DFT results

According to r2SCAN+U, Ba3FeSbO7 (space group I4mm) has a calculated electronic band gap with the voids filled by Li atoms of 0.00 eV.